Simulation summary

Pd4Sr2As3Sb in P-4m2 was studied in r2SCAN+SOC, where its average DOS within approximately ±0.2 eV of the Fermi level equals 0.490 states/eV per atom.

PdNiInSn in P4mm (-3.6% uniaxial strain along [001], other dimensions held) was studied in DFT (LDA), where its average DOS within approximately ±0.2 eV of the Fermi level equals 0.368 states/eV per atom and its average Fermi velocity equals 6.762 10⁵ m/s.

Fe2YLaCSi2 in Cm (uniaxially strained by -2.4% along [010]) was studied in WC, where its average DOS within approximately ±0.2 eV of the Fermi level equals 0.445 states/eV per atom.

Within DFT-PBEsol, Bi2YLa in P4/mmm is found to have an average DOS within approximately ±0.2 eV of the Fermi level of 0.140 states/eV per atom, an arithmetic mean of the Voigt and Reuss shear moduli of 30.15 GPa, a VRH Young's modulus of 76.55 GPa, an elastic constant C11 of 93.94 GPa, an elastic constant C12 of 58.32 GPa and an elastic constant C13 of 13.55 GPa.

Co2BaSi in P6_3/mmc (-3.6% (0001) biaxial strain, out-of-plane dimension fixed) was studied in DFT-HSE06, where its average DOS within approximately ±0.2 eV of the Fermi level equals 0.294 states/eV per atom, its spin polarisation in the vicinity of the Fermi level equals -7.83 % and its maximum local spin moment equals 1.740 Bohr magnetons.

Ru2IrCo3Ni2 in Pmmm was studied in DFT (LDA), where its average DOS within approximately ±0.2 eV of the Fermi level equals 1.388 states/eV per atom, its spin polarisation in the vicinity of the Fermi level equals -12.59 % and its maximum local spin moment equals 1.318 Bohr magnetons.

ZnPbTe2 in R-3m (under 1.5 GPa) was studied in SCAN, where its average DOS within approximately ±0.2 eV of the Fermi level equals 0.172 states/eV per atom and its average Fermi velocity equals 5.959 10⁵ m/s.

SnCuIn2 in Fm-3m (under 4 GPa) was studied in rSCAN, where its average DOS within approximately ±0.2 eV of the Fermi level equals 0.502 states/eV per atom.

V3PbC in Cmcm was studied in TM, where its average DOS within approximately ±0.2 eV of the Fermi level equals 0.674 states/eV per atom.

Bi5Ta3In in P6/mmm (-3% (10-10) biaxial strain, out-of-plane dimension fixed) was studied in DFT-PBEsol, where its average DOS within approximately ±0.2 eV of the Fermi level equals 0.544 states/eV per atom, its E(ε) − E(0) equals 22.09 meV/atom and its direction-averaged in-plane stress σ_ip (positive for tension) equals -4.542 GPa.

copper disulfide (CuS2) in R-3m was studied in r2SCAN+rVV10, where its average DOS within approximately ±0.2 eV of the Fermi level equals 0.594 states/eV per atom and its average Fermi velocity equals 5.372 10⁵ m/s.

Within DFT-HSE06, PdRh6Fe in Pmm2 (remark: not the ground state) is found to have an average DOS within approximately ±0.2 eV of the Fermi level of 0.471 states/eV per atom, a spin polarisation in the vicinity of the Fermi level of -27.26 % and a maximum local spin moment of 3.607 Bohr magnetons.

Within WC, bismuth monotelluride (BiTe) in Fm-3m (+1.5% (001) biaxial strain, out-of-plane dimension fixed) is found to have an average DOS within approximately ±0.2 eV of the Fermi level of 0.789 states/eV per atom, an average Fermi velocity of 11.67 10⁵ m/s, an E(ε) − E(0) of 6.118 meV/atom and a direction-averaged in-plane stress σ_ip (positive for tension) of 2.011 GPa.

Ga2Mn in P4/mmm was studied in DFT-r2SCAN, where its average DOS within approximately ±0.2 eV of the Fermi level equals 0.404 states/eV per atom, its average Fermi velocity equals 6.100 10⁵ m/s, its spin polarisation in the vicinity of the Fermi level equals -13.01 %, its arithmetic mean of the Voigt and Reuss shear moduli equals 57.68 GPa, its VRH Young's modulus equals 143.2 GPa and its elastic constant C11 equals 203.3 GPa.

Pb5Ge2Sn3 in Imm2 (+2% biaxial strain parallel to (010)) was studied in WC, where its average DOS within approximately ±0.2 eV of the Fermi level equals 0.245 states/eV per atom.

Mn2NbZr in P4/mmm was studied in DFT-PBEsol, where its average DOS within approximately ±0.2 eV of the Fermi level equals 0.821 states/eV per atom, its spin polarisation in the vicinity of the Fermi level equals -19.03 % and its maximum local spin moment equals 0.284 Bohr magnetons.

Zn3Cr4Hf in P4/mmm was studied in DFT-r2SCAN (remark: not the ground state), where its average DOS within approximately ±0.2 eV of the Fermi level equals 0.526 states/eV per atom, its spin polarisation in the vicinity of the Fermi level equals -30.78 %, its arithmetic mean of the Voigt and Reuss shear moduli equals 56.01 GPa, its VRH Young's modulus equals 141.3 GPa, its elastic constant C11 equals 162.4 GPa and its elastic constant C12 equals 66.40 GPa.

Within DFT-PBEsol, Sc6BC in P2/m is found to have an average DOS within approximately ±0.2 eV of the Fermi level of 1.168 states/eV per atom.

Within vdW-DF, ditantalum silicide (Ta2Si) in I4/mmm is found to have an average DOS within approximately ±0.2 eV of the Fermi level of 0.520 states/eV per atom and an average Fermi velocity of 5.090 10⁵ m/s.

Within OFR2, VMnNi2 in I4/mmm (remark: doubtful) is found to have an average DOS within approximately ±0.2 eV of the Fermi level of 0.626 states/eV per atom, an average Fermi velocity of 3.325 10⁵ m/s, a spin polarisation in the vicinity of the Fermi level of -33.65 % and a maximum local spin moment of 2.746 Bohr magnetons.

Bi2HfAgTe4 in P2/m (under 2 GPa) was studied in DFT (LDA), where its average DOS within approximately ±0.2 eV of the Fermi level equals 0.810 states/eV per atom.

ZnTa2 in Fmmm was studied in OFR2, where its average DOS within approximately ±0.2 eV of the Fermi level equals 0.757 states/eV per atom and its average Fermi velocity equals 4.427 10⁵ m/s.

Within DFT-HSE06, Sc4Te3Se in Cmmm is found to have an average DOS within approximately ±0.2 eV of the Fermi level of 0.417 states/eV per atom.

Al2Ti5C3 MAX phase (+2% biaxial strain parallel to (11-20)) was studied in optB88-vdW, where its average DOS within approximately ±0.2 eV of the Fermi level equals 0.352 states/eV per atom.

Within DFT-r2SCAN, Ni2CoHf3Si3 in P3m1 (remark: doubtful) is found to have an average DOS within approximately ±0.2 eV of the Fermi level of 0.520 states/eV per atom.

Within DFT-r2SCAN, SrMgPt4Sn2 in R-3m (+0.5% uniaxial strain along [0001]) is found to have an average DOS within approximately ±0.2 eV of the Fermi level of 0.328 states/eV per atom, an E(ε) − E(0) of 0.117 meV/atom and a longitudinal stress in uniaxial tension (+) or compression (−) of 0.405 GPa.

Within DFT-PBEsol, Al6ScMg in P4/mmm (-1% biaxial strain parallel to (001)) is found to have an average DOS within approximately ±0.2 eV of the Fermi level of 0.385 states/eV per atom, an E(ε) − E(0) of 1.799 meV/atom and a direction-averaged in-plane stress σ_ip (positive for tension) of -1.798 GPa.

NiPtIr2Si4 in Amm2 was studied in DFT-r2SCAN, where its average DOS within approximately ±0.2 eV of the Fermi level equals 0.275 states/eV per atom.

AlCu2Ag2 in Imm2 was studied in AM05, where its average DOS within approximately ±0.2 eV of the Fermi level equals 0.271 states/eV per atom.

Within r2SCAN+SOC, RhCrNb2 in P4/mmm is found to have an average DOS within approximately ±0.2 eV of the Fermi level of 0.726 states/eV per atom.

Within DFT-r2SCAN, CoLaSiP in P4/nmm (with the lattice vectors of LaIrSiP) is found to have an average DOS within approximately ±0.2 eV of the Fermi level of 0.433 states/eV per atom, a spin polarisation in the vicinity of the Fermi level of 20.46 %, an arithmetic mean of the Voigt and Reuss shear moduli of 44.73 GPa, a VRH Young's modulus of 108.8 GPa, an elastic constant C11 of 173.0 GPa and an elastic constant C12 of 43.79 GPa.

Within DFT-HSE06, Ti2Ge in I4/mcm is found to have an average DOS within approximately ±0.2 eV of the Fermi level of 0.373 states/eV per atom, an arithmetic mean of the Voigt and Reuss shear moduli of 95.82 GPa, a VRH Young's modulus of 236.1 GPa, an elastic constant C11 of 262.4 GPa, an elastic constant C12 of 94.08 GPa and an elastic constant C13 of 76.91 GPa.